DFT results

HSE06 on r2SCAN geometries gives AlN (P63mc) with C on 6.25% of the Al sites (3.0×10²¹ cm⁻³) (periodic array of neutral dopants, at the undoped r2SCAN lattice, site symmetry m, no spin-orbit coupling) (remark: not checked against measurements) a computed host bandgap before doping of 5.584 eV.
LAK on r2SCAN geometries gives SiGe (F-43m) with Zn replacing 1.56% of the Si atoms (3.7×10²⁰ cm⁻³) (ordered alloy, neutral dopants in a periodic supercell, undoped r2SCAN lattice parameters, without SOC) (remark: not checked against measurements) a computed host bandgap before doping of 1.111 eV.
HSE06 on r2SCAN geometries predicts that Zn2SnO4 (P4122) doped with 3.1×10^21 cm^-3 Zr on Zn sites (12.5% substitution) (uncharged dopants in a regular array, each next to 4 oxygen atoms, r2SCAN lattice as before doping, point symmetry 1 at the dopant, SOC ignored) (remark: not checked against measurements) has a computed host bandgap before doping of 3.228 eV.
TASK on r2SCAN geometries predicts that diamond (Fd-3m) with 3.12% of the C atoms replaced by Al (5.5×10²¹ cm⁻³) (non-SOC calculation, ordered array of neutral impurities, host at its undoped r2SCAN lattice constants) (remark: not checked against measurements) has a computed host bandgap before doping of 4.302 eV.